DFT results

When the (021) surface of HfZr2N in Cmc21 is calculated with r2SCAN, the specific surface energy is 2.18 J/m^2. We ran r²SCAN+rVV10 on a neutral Zn vacancy in Zn2PN3 in Cmc21 and found that its change in total cell magnetization due to one vacancy is 1.99 Bohr magnetons. When Se36 Ti1 W17 in P-6m2, #187 is calculated with HSE06+D3 (remark: the magnetic order is undecided), the maximum local magnetic moment is 0.20 Bohr magnetons and the saturation magnetization is 0.02 T. When Co1 Ni2 Se4 in C2/m, #12 is calculated with r2SCAN, the mean atomic volume is 16.7 Å3/atom. When N4 Sc5 Ti1 in C2/m, #12 is calculated with r2SCAN, the incompressibility is 147 GPa. When the (221) surface of Pt5ZnAl2 in Cmmm is calculated with r2SCAN, the E_ads(F) from r2SCAN is -1.075 eV. When Cu2ZnSnSe2S2 in Fmm2 is calculated with HSE06, the calculated energy band gap is 0.83 eV. We ran r2SCAN on Al1 O6 Sc3 in Ia-3, #206 and found that its ρ_calc is 3.87 g cm⁻³, its E_hull (compound itself excluded from the hull) is 62 meV/atom and its atomisation energy per atom is 6.93 eV atom⁻¹. When monoclinic lanthanum orthophosphate is calculated with the study of doping limits (r²SCAN, against HSE06's band edges), the n-type doping limit below the conduction band minimum is 1.65 eV and the p-type dopability limit above the valence band edge is 1.25 eV. We ran r2SCAN on the (0001) surface plane of C1 In2 N1 Ti4 in P-3m1, #164 and found that its specific surface energy is 1.99 J/m^2. When Ge2 Mn1 Pt7 in I4/mmm, #139 is calculated with r2SCAN, the mean atomic volume is 16.0 Å3/atom. We ran r²SCAN+DMFT at 600 K, paramagnetic on yttrium ruthenate in Fd-3m, #227 (double counting: following, kelvin: 600) and found that its band gap of the paramagnetic state from DMFT is 0.0 eV, its maximum persistent local magnetic moment along one axis in the paramagnetic state (DMFT) is 1.62 Bohr magnetons and its max. local √⟨m_z²⟩ (DMFT) is 2.03 Bohr magnetons.